DFT results

Cl-terminated Si(001)-(2×1), reaction Si2H6(g) + Cl* → SiH3* + SiH3Cl(g) (exchange with a surface group; the two bonds swap partners) at a surface Ge atom next to Si, 2.36 nm² surface cell | rev-vdW-DF2//r2SCAN+rVV10 (remark: not checked against measurements) | pre-reaction adsorption energy, negative when bound -0.23 eV | net reaction energy including product desorption, from separated reactants to separated products -0.66 eV | reaction energy ΔE, separated reactants → adsorbed products (before desorption) -0.48 eV
β-Si3N4(0001) with 6.0 NH2 and 6.0 NH per nm², etch step (*N)2(*NH)SiF + HF(g) → (*N)2SiF2···*NH2 (HF adding across the Si-N back bond (to *NH); biaxially strained by -4%), 1.38 nm² cell | RPBE//r2SCAN+rVV10 (remark: not checked against measurements) | initial-state adsorption energy E_ad (negative for binding) -0.22 eV | ΔE (separated reactants → product) 0.86 eV
(2×1)-reconstructed Ge(100) surface with each dimer atom capped by a single H, etch step (*Ge)2(*GeH)GeH + NH3(g) → (*Ge)2GeH(NH2) + *GeH2 (NH3 breaking the Ge-Ge dimer bond), 1.28 nm² surface cell | HSE06-D3(BJ)//r2SCAN+rVV10 (remark: not checked against measurements) | initial-state adsorption energy E_ad (negative for binding) -0.21 eV | ΔE (separated reactants → product) 0.34 eV | reaction energy at the most favourable site found (product relative to separated reactants) 0.30 eV
4H-SiC(000-1) with bilayer-height steps and H termination away from the reaction site, reaction SiH3CH3(g) → SiH2CH3* + H* (dissociative adsorption) at two neighbouring atoms of a step's edge (bare Si and bare Si), 2.62 nm² surface cell | RPBE//r2SCAN+rVV10 (remark: not checked against measurements; a structure isn't fully relaxed; its electronic state is in doubt) | pre-reaction adsorption energy, negative when bound 0.11 eV | reaction energy ΔE, separated reactants → product -2.19 eV
GaN(10-10) clean surface, reaction C3H8(g) → CH(CH3)2* + H* (dissociative adsorption; CH(CH3)2 goes to the Ga atom and H to the N atom) at two bonded surface atoms (bare Ga and bare N), 1.32 nm² surface cell | rev-vdW-DF2//r2SCAN+rVV10 (remark: not checked against measurements) | pre-reaction adsorption energy, negative when bound -0.40 eV | reaction energy ΔE, separated reactants → product -1.59 eV
OH-terminated α-cristobalite SiO2(101), 4.9 single SiOH/nm², reaction O-Mo(NtBu)2(NMe2)* + H2O → O-Mo(NtBu)2(OH)* + HNMe2 (co-reactant's ligand exchange; following O-H* + Mo(NtBu)2(NMe2)2 → O-Mo(NtBu)2(NMe2)* + HNMe2; the grafted Mo is bonded to one O of the surface), 1.63 nm² surface cell | rev-vdW-DF2//r2SCAN+rVV10 (remark: not checked against measurements) | pre-reaction adsorption energy, negative when bound -0.69 eV | net reaction energy including product desorption, from separated reactants to separated products 0.12 eV | reaction energy at the most stable site found, from separated reactants to separated products 0.02 eV | reaction energy ΔE, separated reactants → adsorbed products (before desorption) -0.65 eV | energy needed to release the adsorbed product into the gas phase 0.77 eV
otherwise H-covered Si(001)-2×1 with rebonded SB steps, reaction Si4H10(g) → Si2H5* + Si2H5* (dissociative adsorption) at two neighbouring rebonded atoms at a step's foot (bare Si and bare Si), 4.73 nm² cell | RPBE//r2SCAN+rVV10 (remark: not checked against measurements) | pre-reaction adsorption energy, negative when bound 0.20 eV | reaction energy ΔE, separated reactants → product -1.61 eV
monoclinic ZrO2(001) with a bridging hydroxyl coverage of 7.5 OH/nm², reaction O-H* + Ti(OiPr)4 → O-Ti(OiPr)3* + iPrOH (first ligand exchange), 1.07 nm² surface cell | HSE06-D3(BJ)//r2SCAN+rVV10 (remark: not checked against measurements) | pre-reaction adsorption energy, negative when bound -2.57 eV | net reaction energy including product desorption, from separated reactants to separated products -1.25 eV | reaction energy at the most stable site found, from separated reactants to separated products -2.49 eV | reaction energy ΔE, separated reactants → adsorbed products (before desorption) -2.36 eV | energy needed to release the adsorbed product into the gas phase 1.12 eV